Within DFT (r2SCAN), HfZr2Ni3PdAs4 (space group Pm, no. 6) is found to have a bulk modulus K of 141 GPa.
Within DFT (r2SCAN), Ag2Au6Zn3 (space group C2/m, no. 12) is found to have a bulk modulus K of 130 GPa.
Within DFT (r2SCAN), Ti3Fe2Ru (space group P4/mmm, no. 123) is found to have a bulk modulus K of 161 GPa.
Within r²SCAN+rVV10, MnN2O2 (space group P2_1/m, no. 11) is found to have a bulk modulus K of 27 GPa.
Within DFT (r2SCAN), HfCu4Al8 (space group I4/mmm, no. 139) is found to have a bulk modulus K of 126 GPa.
Within DFT (r2SCAN), Zr2Ni6Cu (space group C2/m, no. 12) is found to have a bulk modulus K of 190 GPa.
C2H10N2O6P2Zn2 (space group P21/c) was studied in r²SCAN+rVV10, where its bulk modulus K equals 33 GPa.
Sc5Rh6Cu (space group Immm, no. 71) was studied in DFT (r2SCAN), where its bulk modulus K equals 155 GPa.
Within r²SCAN+rVV10, Li3TaS4 (space group P-43m, no. 215) is found to have a bulk modulus K of 12 GPa.
Within DFT (r2SCAN), TaVMo2 (space group P4/mmm, no. 123) is found to have a bulk modulus K of 237 GPa.
Within DFT (r2SCAN), SrPdSn2Si (space group I4mm, no. 107) is found to have a bulk modulus K of 72 GPa.
Y3Cu2Ag (space group P4/mmm, no. 123) was studied in DFT (r2SCAN), where its bulk modulus K equals 74 GPa.
Within r²SCAN+rVV10, Ag2CdSiSe4 (space group I-42m, no. 121) is found to have a bulk modulus K of 58 GPa.
ZrIn6 (space group Fm-3m, no. 225) was studied in DFT (r2SCAN), where its bulk modulus K equals 62 GPa.
Within r²SCAN+rVV10, Y4CSb2 (space group I4/mmm, no. 139) is found to have a bulk modulus K of 75 GPa.
BaAl2Te4 (space group P4/nbm) was studied in r²SCAN+rVV10, where its bulk modulus K equals 26 GPa.